First-principles data

[HSE06 on r²SCAN geometries] amorphous 1:1:4 indium-gallium-zinc oxide, O atom (bonded to 2 In and 2 Zn at 1.95 to 2.22 Å), defect-free quenched configuration #3 (remark: such values missed their lab check; a learned potential made the glass): quadrupole coupling C_Q of ¹⁷O = -2.07 MHz
[r²SCAN+rVV10] amorphous SiO2 with 4.1 OH per nm², reaction [C2H3O2]* + Mo(NtBu)2(NMe2)2 → NMe2* + [C2H3O2]Mo(NtBu)2(NMe2) (Mo(NtBu)2(NMe2)2 = bis(tert-butylimido)bis(dimethylamido)molybdenum) at a full inhibitor layer of acetic acid (bound by AcOH + OH* → C2H3O2* + H2O; 3.4 per nm²), less one molecule per cell,, 1.45 nm² cell (remark: not checked against measurements; an unconfirmed saddle; one patch of a glass that a learned potential made; the slab has a lower form): transition-state energy (relative to the separated reactants) = -0.02 eV, activation barrier (from the adsorbed state) = 0.93 eV